PBEsol run on Fe2VAl (Fm-3m), (331) surface, no spin finished: surface energy = 3.5 J/m2